DFT results

At the rSCAN level, BaPd2CTe in P4mm (-3% biaxial strain in the (001) plane) shows an electronic DOS in a window of about ±0.2 eV centered on the Fermi energy of 0.370 states/eV per atom.
According to GGA-PBE, ordered Sc0.5Ga0.5N in Pmmn (on the lattice of ScInN2) (remark: doubtful) has an ε_∞ (isotropic average) of 10.71 and a long-wavelength refractive index n_∞ averaged over polarisation directions of 3.273.
According to MACE-MPA-0 (machine-learned potential), Ni3Ag3Sn2 in P4mm has a polycrystalline shear modulus in the Voigt-Reuss-Hill approximation of 28.50 GPa, an isotropic Young's modulus in the Voigt–Reuss–Hill (VRH) scheme of 77.21 GPa, a C11 of 129.6 GPa, a C12 of 71.59 GPa, a C13 of 73.65 GPa and a C33 of 103.7 GPa.
According to PET-OMat-S+D3(BJ) (machine-learned potential), ordered WSe1.5Te0.5 in P3m1 (P3m1 order with 20% unlike pairs) has an energy relative to the P-3m1 ordering with 20% unlike pairs of 0.016 meV per atom.
At the GGA-PBEsol level, CdPbS2 in P4/mmm shows an electronic DOS in a window of about ±0.2 eV centered on the Fermi energy of 0.139 states/eV per atom.
According to GLLB-SC, ordered Sn0.5Si0.5C in P3m1 has a computed E_g of 2.05 eV.
At the PBE+D3(BJ) level, AlB5N6 in P3m1 shows an E_f of -0.83 eV atom⁻¹.
According to DFT-LDA, hcp Al in P63/mmc has an electronic DOS in a window of about ±0.2 eV centered on the Fermi energy of 0.404 states/eV per atom and an average Fermi velocity of 15.18 10⁵ m/s.
At the GGA-PBE level, rock-salt silicon carbide in Fm-3m shows an electronic DOS in a window of about ±0.2 eV centered on the Fermi energy of 0.150 states/eV per atom, a total energy with respect to the P3m1 structure of 739.3 meV per atom and an average Fermi velocity of 5.020 10⁵ m/s.
According to GGA-PBE, MnAu2 in I4/mmm (at 15 GPa) has a magnetization M of 1.31 μ_B/atom. In experiments on MnAu2 (tetragonal, I4/mmm) at ambient pressure, the saturation moment per atom is 1.16 μB (in a saturating field, field-induced ferromagnetic state, extrapolated to infinite field and 0 K, magnetization).
At the GGA-PBEsol level, CuAu-ordered Ga0.5Al0.5N shows a theoretical density of 4.737 g/cm3, a mean nearest-neighbour distance of 1.909 angstrom, a unit cell dimension a of 3.143 angstrom, a c-axis length of 4.426 angstrom and a mean bond length between the N site and its 4 nearest neighbours of 1.922 angstrom.
According to GGA-PBE, LuNi2In4 in Pnma has a magnetization M of 0.00 μ_B/atom.
According to GGA-PBEsol, In2GaAs3 in I-4m2 (-1.2% biaxial strain in the (001) plane) has a unit cell dimension a of 4.153 angstrom, a c-axis length of 18.11 angstrom, a theoretical density of 5.573 g/cm3, a mean nearest-neighbour distance of 2.545 angstrom, a shortest Ga–X distance (X in the first shell) of 2.481 angstrom and a first-shell Ga bond distance (max.) of 2.481 angstrom.
At the MACE-MPA-0 (machine-learned potential) level, alpha-nickel(II) sulfide (started as P63mc) shows an E_f of -0.27 eV atom⁻¹. In experiments on it, the formation enthalpy is -92.8 kJ/mol, or -0.481 eV/atom (NiAs type, 298 K).
According to GGA-PBEsol, Pt6PbSi2 in P-6 has an electronic DOS in a window of about ±0.2 eV centered on the Fermi energy of 0.191 states/eV per atom.
At the PET-OMat-S (machine-learned potential) level, Mn3Ir3Sn2 in P4mm shows a C44 of 89.43 GPa.
According to DFT-LDA, BaLaAuSi3 in Amm2 has a cell volume per atom of 23.1 Å³ per atom.
At the GGA-PBEsol level, disilicon dinitride oxide (Si2N2O) in Cmc2_1 (+1% biaxial strain in the (100) plane) shows a ΔE vs. the undeformed cell of 1.931 meV per atom and an average in-plane stress (σ_xx + σ_yy)/2 (tensile > 0) of 2.810 GPa.
According to GGA-PBE, Er3CoGaS7 in P6_3 has an E_f of -1.74 eV atom⁻¹.
According to HSE06@PBE, Al4Te2SeS in P3m1 (on the lattice of Ga4Te2SeS) has a computed E_g of 1.28 eV.
According to PET-OMat-S (machine-learned potential), Co5CuSn2 in Pmm2 has a lowest zone-center optical phonon frequency (negative if imaginary) of 79.92 1/cm.
According to HSE, cubic perovskite cesium manganese fluoride (on the lattice of CsCdF3) has a magnetization M of 1.00 μ_B/atom.
At the PET-MAD-S 1.6 (machine-learned potential) level, Zr2Nb3N5 in R-3m shows a polycrystalline shear modulus in the Voigt-Reuss-Hill approximation of 94.81 GPa, an isotropic Young's modulus in the Voigt–Reuss–Hill (VRH) scheme of 250.4 GPa, a C11 of 354.0 GPa, a C12 of 145.2 GPa, a C13 of 195.9 GPa and a C33 of 310.3 GPa.
At the PET-OMat-S (machine-learned potential) level, CaAuAs in P63/mmc (+1% biaxial strain in the (10-10) plane) shows a cell volume per atom of 23.3 Å³ per atom.
At the GGA-PBEsol level, cubic lead hafnate in Pm-3m shows a unit cell dimension a of 4.125 angstrom, a theoretical density of 10.26 g/cm3, a mean nearest-neighbour distance of 2.233 angstrom, a shortest O–X distance (X in the first shell) of 2.062 angstrom and a first-shell O bond distance (max.) of 2.062 angstrom.
According to GGA-PBE, a 2D sheet of BiSbSe2Te (+3% biaxial strain in its plane) (remark: without LO-TO splitting) has a highest optical phonon frequency at Γ of 165 1/cm.
According to GGA-PBE, Pt4Pd in R-3m (remark: without LO-TO splitting) has a highest optical phonon frequency at Γ of 191 1/cm.
At the CHGNet 0.3.0 (machine-learned potential) level, CaCdCo4O8 in F-43m shows an incompressibility of 87 GPa.
According to mBJ+SOC, YSeH in P-6m2 (+1% biaxial strain in the (0001) plane) has a computed min. direct gap of 2.512 eV.
At the GFN1-xTB (tight binding) level, a sheet of C (remark: without LO-TO splitting) shows a highest optical phonon frequency at Γ of 1507 1/cm.
At the GGA-PBE level, Mn2NiAuAs2 in R3m (on the lattice of Mn2NiAuSb2) shows an electronic DOS in a window of about ±0.2 eV centered on the Fermi energy of 0.257 states/eV per atom, a spin polarization ratio near the Fermi energy of 72.87 % and a highest spin magnetic moment among all atomic sites of 4.142 μB.
At the PET-OMat-S (machine-learned potential) level, LaCd2Ge2 in P-3m1 (remark: without LO-TO splitting) shows a highest optical phonon frequency at Γ of 169 1/cm.